| formula | system | functional | remark | result |
|---|---|---|---|---|
| a 5-layer stack of WSe2 in AbA BcB CaC AcA BaB stacking | sites lettered from the bottom, anions in capitals | optB86b-vdW | not checked against measurements | spacing between the facing atomic planes of layers 1 and 2 (from the bottom) 3.197 Å; spacing between the facing atomic planes of layers 2 and 3 (from the bottom) 3.198 Å; spacing between the facing atomic planes of layers 3 and 4 (from the bottom) 3.187 Å; spacing between the facing atomic planes of layers 4 and 5 (from the bottom) 3.198 Å |
| 4-layer stack of InSe in AbbA CaaC AbbA BccB stacking | sites lettered from the bottom, anions in capitals | r2SCAN+rVV10 | - | spacing between the facing atomic planes of layers 1 and 2 (from the bottom) 3.128 Å; spacing between the facing atomic planes of layers 2 and 3 (from the bottom) 3.121 Å; spacing between the facing atomic planes of layers 3 and 4 (from the bottom) 3.126 Å |
| 4-layer stack of BN in Ab Ca Ac Cb stacking | sites lettered from the bottom, anions in capitals | rev-vdW-DF2 | not checked against measurements | spacing between the facing atomic planes of layers 1 and 2 (from the bottom) 3.269 Å; spacing between the facing atomic planes of layers 2 and 3 (from the bottom) 3.273 Å; spacing between the facing atomic planes of layers 3 and 4 (from the bottom) 3.269 Å |
| AbA-BcB-AbA-BaB-AcA-stacked 5-layer MoS<sub>2</sub> | sites lettered from the bottom, anions in capitals | optB86b-vdW | not checked against measurements | spacing between the facing atomic planes of layers 1 and 2 (from the bottom) 3.037 Å; spacing between the facing atomic planes of layers 2 and 3 (from the bottom) 3.037 Å; spacing between the facing atomic planes of layers 3 and 4 (from the bottom) 3.059 Å; spacing between the facing atomic planes of layers 4 and 5 (from the bottom) 3.038 Å |